Calculated properties

formula & symmetry & method & remark & result \\
\hline
Rb3Al11O18 & C2/m & r2SCAN+rVV10 & - & flatness of the Wulff polyhedron 3.53; area fraction of the dominant facet family in the Wulff shape 65 %; area-weighted mean surface energy from the Wulff construction 0.70 J m-2; energy of formation for a particle 5 nanometres in size -3.027 eV per atom; Wulff shape sphericity Ψ 0.66 \\
Be2B2O5 & Fdd2 & DFT-r2SCAN & - & flatness of the Wulff polyhedron 4.35; area fraction of the dominant facet family in the Wulff shape 70 %; area-weighted mean surface energy from the Wulff construction 0.35 J m-2; energy of formation for a particle 5 nanometres in size -2.628 eV per atom \\
Cs₂LiPO₄ & F-43m, No. 216 & DFT-r2SCAN & with most of the surface rearranged & flatness of the Wulff polyhedron 1; elongation of the Wulff polyhedron 1 \\
ordered Hf₀.₈₇₅Zr₀.₁₂₅O₂ & P1, No. 1 & DFT-r2SCAN & - & flatness of the Wulff polyhedron 1.11; area fraction of the dominant facet family in the Wulff shape 23 %; Wulff shape sphericity Ψ 0.87 \\
Bi₆RuO₁₂ & P-1, No. 2 & DFT-r2SCAN & - & flatness of the Wulff polyhedron 1.09; area fraction of the dominant facet family in the Wulff shape 23 %; area-weighted mean surface energy from the Wulff construction 0.35 J m-2 \\
HfTiNbSnB5 & P-6m2 & DFT-r2SCAN & - & flatness of the Wulff polyhedron 12.97; area fraction of the dominant facet family in the Wulff shape 86 %; area-weighted mean surface energy from the Wulff construction 0.49 J m-2 \\
CsTi6Ru8Os8Al8As2 & P4/mmm & DFT-r2SCAN & - & flatness of the Wulff polyhedron 6.79; area fraction of the dominant facet family in the Wulff shape 78 %; area-weighted mean surface energy from the Wulff construction 0.74 J m-2; energy of formation for a particle 5 nanometres in size -0.489 eV per atom; Wulff shape sphericity Ψ 0.54 \\
Ag₂SnTe₂S & Cmc2₁, No. 36 & r2SCAN+rVV10 & - & flatness of the Wulff polyhedron 1.51; area fraction of the dominant facet family in the Wulff shape 41 %; area-weighted mean surface energy from the Wulff construction 0.32 J m-2 \\